Formula & Symmetry & Case & Method & Remark & Result \\
\hline
Ag2CdGeTe4 & Pc & - & AMSET without the carriers' screening of phonons (r2SCAN's bands fitted to HSE06's, with spin-orbit coupling) & - & ratio of POP to total scattering rate for holes in the pristine crystal at T = 900 K 88 %; p-type power factor anisotropy at 900 K (AMSET, best-axis peak over worst-axis value at the same doping) 1.1; peak thermoelectric power factor (PF) for holes along the most favorable axis calculated with AMSET at 900 K 17.2 μW/(cm K²); electrical conductivity σ computed with AMSET for 10¹⁹ cm⁻³ hole doping at 900 K 34 S/cm; AMSET-calculated mobility at 900 K for a hole concentration of 10¹⁹ cm⁻³ 21 cm2/V·s \\
In2Ta4O11 & R-3c & - & r2SCAN with the gap of HSE06, with independent particles & - & film k at 532 nm 0.05; n_film(532 nm) 2.99 \\
Sn5BaCs12I12 & P3m1, trigonal & wavelength: 555, thickness: 200 & DFT (r2SCAN) & - & minimum plasma frequency over polarization directions 0.00 eV; ratio of the second-largest to the largest principal plasma energy 1; R at 555 nm 18 %; plasmonic quality factor −ε_1/ε_2 at 555 nm 0.00; L* 49; redness (a*) 0.00 \\
FeCo2Si6 & I4/mmm & - & r2SCAN, from the optical spectrum & - & ħω_p (Drude) 4.70 eV \\
AgGe2SbTe4 & R-3m & (01-15) surface & DFT (r2SCAN) & - & E_surf 0.23 J/m² \\
ZnSi2PN5 & P21, monoclinic & - & DFT (r2SCAN) & - & lattice thermal conductivity κ_a at 300 K from r2SCAN BTE calculations 22.50 W/mK; κ_L along b at 300 K (r2SCAN, phonon BTE) 42.33 W/mK; lattice thermal conductivity along [001] at 300 K obtained by solving the BTE with r2SCAN force constants 38.85 W/mK; Λ_50 at 300 K (phonon BTE, r2SCAN) 442.1 nm; isotopically pure average lattice thermal conductivity at 300 K (r2SCAN, BTE) 35.75 W/mK; Γ_4ph/Γ_total of heat-carrying phonons at 300 K (r2SCAN, BTE) 2.8 % \\
Y3CO & Fddd, orthorhombic & - & anisotropic Eliashberg theory in PBEsol & - & anisotropic Eliashberg T_c 0.0 K \\
CdMg2O3 & P-3m1, trigonal & - & DFT (r2SCAN) & - & density ρ 5.49 g/cm^3; decomposition energy (negative if stable) 53 meV/atom; E_coh 4.52 eV per atom \\
LiAlO2 & I41/amd & - & DFT (r2SCAN) & - & net spin moment 0.00 μB per atom \\
(NH4)2BiTeF3 & P3m1 & - & optB86b-vdW & - & net spin moment 0.00 μB per atom \\
ScCuPbTe3 & Cmcm, orthorhombic & temperature: 600, bands: hse06, carriers: electrons, doping: 19 & r2SCAN's bands fitted to HSE06's (with spin-orbit coupling) & - & HSE06+SOC band gap of the bands used 0.29 eV \\
Be2SiP2Se & I-4m2 & - & r2SCANh & - & average volume per atom 16.8 Å^3/atom \\
Li3CrP2O8 & C2/m, monoclinic & - & r2SCAN+U & without scattering by spins & r2SCAN+U phonon thermal conductivity in the a direction at 300 K from Boltzmann transport theory 5.52 W/mK; r2SCAN+U phonon thermal conductivity in the b direction at 300 K from the Boltzmann transport equation 6.64 W/mK; r²SCAN+U Boltzmann transport lattice thermal conductivity κ_lat along [001] at 300 K 3.57 W/mK; lattice thermal conductivity along the most conductive direction at 300 K (BTE, r2SCAN+U) 6.64 W/mK; directionally averaged isotopically pure lattice thermal conductivity κ_lat at 300 K from the Boltzmann transport equation with r²SCAN+U 5.27 W/mK \\
Sc2Zr2GeO6(BO3)2 & C2 & (011) surface & DFT (r2SCAN) & - & E_surf 1.20 J/m² \\
Ga4Zn2Ir4OsRuGe4 & Pnn2, orthorhombic & - & DFT (r2SCAN) & - & density ρ 12.15 g/cm^3; decomposition energy (negative if stable) 40 meV/atom; E_coh 4.87 eV per atom \\
Zn2AgTlAs2Se6 & I222, orthorhombic & temperature: 300 & DFT (r2SCAN) & - & lattice thermal conductivity along the most conductive direction at 300 K (BTE, r2SCAN) 0.35 W/mK; isotopically pure average lattice thermal conductivity at 300 K (r2SCAN, BTE) 0.32 W/mK; Γ_4ph/Γ_total of heat-carrying phonons at 300 K (r2SCAN, BTE) 20.8 %; Λ_50 at 300 K (phonon BTE, r2SCAN) 1.5 nm; lattice thermal conductivity κ_a at 300 K from r2SCAN BTE calculations 0.28 W/mK; κ_L along b at 300 K (r2SCAN, phonon BTE) 0.31 W/mK \\
Sc2TeS2 & Immm, orthorhombic & temperature: 300 & Boltzmann equation in r2SCAN+rVV10 & - & κ_l,avg (300 K, phonon BTE, r2SCAN) 6.58 W/mK; minimum principal component of κ_ph(300 K) from the BTE at the r²SCAN level 4.56 W/mK; κ_L,max/κ_L,min at 300 K (r2SCAN, BTE) 1.74; mean fractional phonon linewidth at T = 300 K from r²SCAN Boltzmann transport calculations 3.15 %; proportion of κ_L due to wave-like phonon tunnelling at 300 K (Boltzmann equation, r2SCAN) 2.40 % \\
GaPd2 & Pnma, orthorhombic & (1 0 1) face & DFT (r2SCAN) & - & electron work function 4.61 eV \\
Bi2OSe2 & P4/nmm, tetragonal & - & hybrid DFT (HSE06) & - & calculated bandgap energy 1.13 eV \\
SbBr4 & P-43m, cubic & element: Sb & DFT (r2SCAN) & - & average Sb 3d5/2 screening shift -0.09 eV \\
Sn4AsP3 & P-3, trigonal & (0001) face & r2SCAN+rVV10 & - & ionization energy 4.66 eV \\
BPH4 & Amm2, orthorhombic & (0 1 0) face & r2SCAN+rVV10 & - & ionization energy 6.33 eV \\
Ge24Se5 & Imm2, orthorhombic & - & DFT (r2SCAN) & - & net spin moment 0.00 μB per atom \\
Zn7(CN2)6(OH)F & Cm, monoclinic & (1 0 0) face & r2SCAN+rVV10 & - & E_surf 0.66 J/m² \\
CdEuCaSb2 & Cmc21, orthorhombic & - & hybrid DFT (HSE06) & - & calculated bandgap energy 0.52 eV \\
TaAs4O8F & P4mm & - & hybrid DFT (HSE06) & - & calculated smallest direct gap 4.53 eV; calculated SOC-corrected band gap 3.83 eV; density ρ 4.07 g/cm^3; decomposition energy (negative if stable) 94 meV/atom \\
delafossite TaCuN2 & R-3m, rhombohedral & - & r2SCANh & - & ΔE_f -0.72 eV per atom \\
Ti2BaO5 & Cmcm, orthorhombic & (0 1 0) face & DFT (r2SCAN) & - & E_surf 0.43 J/m² \\
HfZrAs2 & R-3m & - & DFT (r2SCAN) & - & calculated bandgap energy 0.00 eV \\
Cd5Se4S & P3m1 & (10-10) surface & r2SCAN+rVV10 & - & E_surf 0.45 J/m² \\
chalcopyrite BeSiN2 & I-42d & temperature: 300, mass of: Si, mass: 12.0 & Boltzmann equation in r2SCAN, with Si's mass set to 12 & - & relative coherence contribution to the lattice thermal conductivity at 300 K (BTE, r2SCAN, one element's mass changed) 0.26 %; relative weight of four-phonon processes in the scattering of heat-conducting phonons at 300 K after changing the mass of one atomic species (r2SCAN Boltzmann transport) 4.7 %; κ-weighted median phonon MFP at 300 K with mass substitution on one element (Boltzmann transport, r2SCAN meta-GGA) 147.6 nm; κ_ph,a (300 K, r2SCAN BTE, modified mass for one atomic species) 273.56 W/mK; κ_L along b at 300 K (r2SCAN, phonon BTE, modified mass for one element) 273.56 W/mK; κ_L along c at 300 K (r2SCAN BTE, mass of one atomic species changed) 312.21 W/mK \\
Re2BaO6 & Pbam, orthorhombic & - & r2SCAN, with independent particles & - & film k at 193 nm 0.46; n_film(193 nm) 1.70; film thickness required to reach an optical density of 3 at 193 nm 230 nm \\